Calculated properties

DFT-r2SCAN gives Zr on Al's site next to interstitial H in wurtzite AlN in P63mc (charge -1, Cs symmetry, local vibrational mode: the 3rd highest of 3) a share of the mode's kinetic energy (on the defect's H) of 0.95 and an angle of the motion from the c axis (for the defect's H) of 12 degrees.
RPBE on rescaled r2SCAN geometries predicts that a pair of Cu atoms, each substituting for Ru, in Ru in P6₃/mmc (supercell with 96 lattice sites) (remark: the same calculation in r2SCAN missed its lab check on indium's pairs in Cu and Ag) has a binding energy (of the most stable configuration found, positive if they attract) of 0.217 eV.
PBEsol on r2SCAN geometries predicts that Cd on C's site in ZrC in Fm-3m (rich limits set by the pure elements or spontaneous vacancies, ignoring other compounds) (remark: not checked against measurements) has a solution energy (Zr-rich, Cd from bulk Cd) of 3.92 eV and a solution energy (C-rich, Cd from bulk Cd) of 4.89 eV.
HSE06-D3(BJ)//r2SCAN+rVV10 predicts that the reaction Al* + 3 F* + 3 iPrOH(g) → Al vacancy + Al(OiPr)3(g) + 3 HF(g) at a top Al atom (originally bonded to 3 F and 3 O) on fluorinated α-Al2O3(0001), with 10.2 F per nm² (in a rebuilt form of the surface, 1.37 nm² cell) (remark: r2SCAN+rVV10 missed its lab check on which materials etch; the surface has many rebuilt forms, and lower ones may exist) has an overall reaction energy per atom removed of 5.95 eV.
DFT-r2SCAN gives a Zn atom (bonded to 4 O; to 5 O without the defect; 2.56 Å from the defect) at an O vacancy (charge 0; the missing O was bonded to 1 In, 1 Ga and 2 Zn; nearest metals Ga at 1.6 Å, Zn at 1.7 Å, In at 2.1 Å, Zn at 2.6 Å and Ga at 3.3 Å) in a-In–Ga–Zn–O with cation ratio In:Ga:Zn = 1:1:4 (remark: not checked against measurements; a learned potential made the glass; with the core hole its sign may differ) an initial-state Zn 1s binding-energy shift (relative to its element's mean in the defect-free film) of 0.40 eV and an initial-state Zn 1s binding-energy shift (relative to the same atom without the defect) of 0.24 eV.
rev-vdW-DF2//r2SCAN+rVV10 predicts that the removal of one surface atom as CF2(g) on diamond(111), with one H on each top C atom, after replacing 4.6 H per nm² by F (0.88 nm² surface cell) (remark: not checked against measurements; an upper bound) has a removal energy (at the easiest site found, with any ligands taken from the surface) of 9.29 eV.
r2SCAN on HSE06 geometries predicts that Ir on Si's site in 4H-SiC in P63mc (4H polytype, charge -1, spin 1, on the hexagonal site of Si, about Cs symmetry, nucleus: C with 3 Si at 1.84 to 1.85 Å and 1 Ir at 2.04 Å, 2.04 Å from the atom with the most spin) (remark: the ground state is unsure) has a net spin on the atom (in its Voronoi cell) of 0.162 electrons.
DD-r2SCAN predicts that O on N's site next to a vacancy of N in β-Si3N4 in P63/m (on the N site with 3 Si neighbours at a mean 1.73 Å and the N site with 3 Si neighbours at a mean 1.74 Å, net spin 1 μB at charge +1 and 0 μB at charge 0) (remark: one charge is never the lowest (negative U)) has a mass-weighted displacement ΔQ between the charge states (+1/0) of 1.72 amu^½ Å and a largest displacement of an atom between the charge states (+1/0) of 0.18 Å.
DD-RSH-CAM gives W on B's site in Al7BN8 in Cm (an ordered alloy) a highest stable charge of 3 e.
RPBE on rescaled PBEsol geometries predicts that the [001]-oriented step edge on the (110) face of Ir in Fm3̄m (vicinal model: unreconstructed (650), single-height steps, terrace width = 14.9 Å) (remark: the same calculation in r2SCAN+rVV10 missed its lab check; not converged with the slab's thickness or the k-mesh) has a step formation energy per period of 250 meV and a step formation energy per length of 64.3 meV/Å.
RPBE predicts that boundary diffusion of Ru along the Σ5 (001) TGB in face-centered cubic Rh (remark: the same calculation in r2SCAN missed its lab check) has an energy of the substitutional Ru above the most stable state of Ru there of 0.00 eV, an energy of the pair of substitutional Ru and a vacancy on Rh sites above the most stable state of Ru there of 1.22 eV and an energy of the Ru interstitial or interstitialcy above the most stable state of Ru there of 1.52 eV.
DFT-r2SCAN predicts that an interstitial Mn atom in OSG (SiCOH) with two methyl groups per three Si atoms (net charge +1, mean of the cells) (remark: the glass is a bond-switching model) has a Bader charge of Mn (at the transition state of migration) of 0.93 e, a net spin moment (at the transition state of migration) of 5.5 μB, a distance from Mn to its nearest atom (at the transition state of migration) of 2.19 Å and a strain energy of the glass (at the transition state of migration) of 0.81 eV.
DFT-PBEsol gives a complex of a Cl-on-Se substitution and H at an interstitial site in 2H-WSe₂ (2H phase, experimental lattice parameters, 0 charge state, Cs symmetry) a bond length H-W (at the defect) of 1.638 Å and a bond length Cl-H (at the defect) of 1.907 Å.
binary-encounter-Bethe (BEB) theory on G0W0 levels//ωB97X-D3(BJ) gives gaseous Fe(OH)(Me-amd) (name: (N,N'-dimethylacetamidinato)(hydroxo)iron) (remark: not checked against measurements) a total electron-impact ionization cross section at 8 eV of 0.00953 Å², a total electron-impact ionization cross section at 10 eV of 0.449 Å², a total electron-impact ionization cross section at 12 eV of 1.31 Å², a total electron-impact ionization cross section at 15 eV of 3.21 Å², a total electron-impact ionization cross section at 20 eV of 7.55 Å² and a total electron-impact ionization cross section at 30 eV of 14.0 Å².
r2SCAN on r2SCAN+rVV10 geometries predicts that the adsorbed product of the step SiH3* → SiH2* + H* (earlier: SiH4 dissociates at its bond to H) on clean W(110) surface (surface concentration Γ = 0.88 nm⁻²) (remark: the product may have lower forms) has a work function with the adsorbate of 4.73 eV.
PBEsol ΔSCF on r2SCAN+rVV10 geometries predicts that an N atom (bonded to 3 C, and to Si of the surface) of intact adsorbed NMe3 on amorphous SiO₂ with 4.1 F atoms/nm² (surface concentration Γ = 0.69 nm⁻²) (remark: its lab check passed, but had no case like this; one small patch, and a learned potential made the glass; the surface is metastable, as it has a lower form) has a core-level N 1s binding energy (from the vacuum level of the adsorbate-free surface, calibrated to one measured line) of 406.84 eV.